At the optB88-vdW level, YPbAsI2 (P-6m2) shows a hole effective mass (harmonic mean over directions) of 0.744 m_e. According to r2SCAN, Mg3Cd2Zn3Te8 (Cmm2) has a hole effective mass (harmonic mean over directions) of 0.322 m_e. According to r2SCAN, InGaAlN3 (Cm) (remark: doubtful) has a hole effective mass (harmonic mean over directions) of 0.453 m_e. According to GFN1-xTB (tight binding), zinc blende copper monoiodide (-1.5% biaxial strain in the (111) plane) has a hole effective mass (harmonic mean over directions) of 0.784 m_e, a strain-induced change in total energy of 3.798 meV atom⁻¹ and a ⟨σ_∥⟩ (tension positive) of -1.381 GPa. Experiment gives unstrained CuI (F-43m) a hole mass of 1.4 m_e (from emission band temperature shift, exciton-electron collision emission). At the GLLB-SC level, Mo4S6SeTe (Pm) (at 4 GPa) shows a hole effective mass (harmonic mean over directions) of 0.621 m_e. According to PBE, Mo3WS8 (Pmm2) (+1.6% biaxial strain in the (010) plane) has a hole effective mass (harmonic mean over directions) of 0.639 m_e. At the TPSS level, K3Mo2O7Cl (P63/mmc) shows a hole effective mass (harmonic mean over directions) of 8.603 m_e. According to PBE, Cd3Zn2S5 (R3m) (+1% uniaxial strain along [11-20]) has a hole effective mass (harmonic mean over directions) of 0.366 m_e, a strain-induced change in total energy of 0.340 meV atom⁻¹ and a tension-positive uniaxial stress of 0.569 GPa. According to r2SCAN, GeSi2 (P3m1) (+1% uniaxial strain along [0001]) has a hole effective mass (harmonic mean over directions) of 0.177 m_e, a strain-induced change in total energy of 1.175 meV atom⁻¹ and a tension-positive uniaxial stress of 1.800 GPa. According to PBE, In3ScO6 (R3) (remark: doubtful) has a hole effective mass (harmonic mean over directions) of 2.117 m_e. At the r2SCAN level, a 2D slab of diarsenic tritelluride (+1.2% biaxial strain in its plane) shows a hole effective mass (harmonic mean over directions) of 0.291 m_e, a strain-induced change in total energy of 1.640 meV atom⁻¹ and an average in-plane stress (tensile positive) of 0.542 N/m. According to r2SCAN, MgSn2TeO6 (Fm-3m) (remark: doubtful) has a hole effective mass (harmonic mean over directions) of 0.583 m_e. According to PBE+D3(BJ), InGaS2 (P-6m2) (on the lattice of InGaSe2) has a hole effective mass (harmonic mean over directions) of 0.662 m_e. At the rev-vdW-DF2 level, In4SiO8 (C2/m) (at 1.5 GPa) (remark: doubtful) shows a hole effective mass (harmonic mean over directions) of 3.523 m_e. At the PBEsol level, GaAl3O6 (R3) (+1% uniaxial strain along [11-20]) (remark: doubtful) shows a hole effective mass (harmonic mean over directions) of 1.701 m_e. At the PBEsol level, zincospiroffite (Zn2Te3O8) (+1% biaxial strain in the (001) plane) (remark: doubtful) shows a hole effective mass (harmonic mean over directions) of 3.510 m_e. According to PBE, LiMg6InO8 (P4/mmm) (remark: doubtful) has a hole effective mass (harmonic mean over directions) of 1.473 m_e. According to revPBE+D3(BJ), SnGe2Si3N8 (C2) (remark: doubtful) has a hole effective mass (harmonic mean over directions) of 1.385 m_e. According to BLYP, Al4As3Sb (Cm) (+4.5% biaxial strain in the (010) plane) has a hole effective mass (harmonic mean over directions) of 0.158 m_e. At the PBE level, Pb2SnTiO6 (R3m) (-0.8% uniaxial strain along [0001]) shows a hole effective mass (harmonic mean over directions) of 0.837 m_e, a strain-induced change in total energy of 0.536 meV atom⁻¹ and a tension-positive uniaxial stress of -1.396 GPa. At the PBE level, NaLiS2 (P63/mmc) (-0.8% uniaxial strain along [1-100]) shows a hole effective mass (harmonic mean over directions) of 0.727 m_e. At the PBEsol level, YLaCl6 (P-6) (+3% biaxial strain in the (0001) plane, other dimensions held) (remark: doubtful) shows a hole effective mass (harmonic mean over directions) of 1.773 m_e. At the GLLB-SC level, 2H-carborundum shows a hole effective mass (harmonic mean over directions) of 0.706 m_e. As measured, SiC (4H, P63mc) has a hole mass of 1 m_e (density-of-states). At the PBE+D3(BJ) level, bismuth sesquioxide (P-3m1) shows a hole effective mass (harmonic mean over directions) of 1.125 m_e.